First-principles data

oxidation of the Si–Si bond in the silicon cluster model Si(SiH₃)F₂-SiH₃ by HO₂⁻ in aqueous solution, 1 further explicit water, etchant at 1 mol/L, an alternative to the lowest path found, multistep oxidation; DLPNO-CCSD(T)/CBS//B3LYP-D4 plus ωB97M-V/SMD solvation (remark: this method missed its lab check; rough, as a constrained structure stands in for a saddle; with so few waters the barrier may be far off); Gibbs energy of activation at 25 °C taken as the largest increase from the reactants or any preceding minimum: 28.1 kJ/mol
breaking of the In-N bond in a cluster model of InN, InF₂(H₂O)-NHIn(OH)₂(H₂O), on reaction with F⁻ in the aqueous phase, with 3 extra explicit water molecules and 1 M etchant, route where the new group first attaches to the metal; r²SCAN-D4/SMD//B3LYP-D4 (remark: this method missed its lab check; the metal has fewer neighbors than in many solids, so may react far more easily than its film; the metal may hold too few waters; ωB97M-V's barriers on metals are below measured ones; forms with a further bridge, which can be much lower, were left out); Gibbs energy of activation at 25 °C taken as the largest increase from the reactants or any preceding minimum: 74.3 kJ/mol; log10 of the Eyring rate constant per bond (s⁻¹) at 25 °C and 1 M etchant: -0.2